Computed values

O solute at the Σ9 (114)[1-10] STGB in bcc W, interstitial site, solute coverage 4.69 atoms/nm² by r2SCAN + Landauer transport (remark: this method missed its lab check on pure metals' clean boundaries; the solute changed the boundary's structure; the functionals differ widely on the added resistance; may not be converged) -> ΔRA relative to the clean boundary 0.19 fΩ m², area-specific resistance 1.51 fΩ m², mean probability of electron backscattering at the interface 56.8 %, Landauer conductance per unit cross-sectional area 0.3757 ×10¹⁵ S/m²
W substituting for Cu at the Σ5 (310)[001] symmetric tilt grain boundary in θ-CuAl2, 2.2 solute atoms per nm² by LAK + Landauer transport (remark: the same calculation in r2SCAN missed its lab check on pure metals' clean boundaries; may include another fault beside the boundary; the solute changed the boundary's structure; may not be converged) -> ΔRA relative to the clean boundary 0.704 fΩ m², area-specific resistance 1.23 fΩ m², mean probability of electron backscattering at the interface 52.7 %, Landauer conductance per unit cross-sectional area 0.4291 ×10¹⁵ S/m²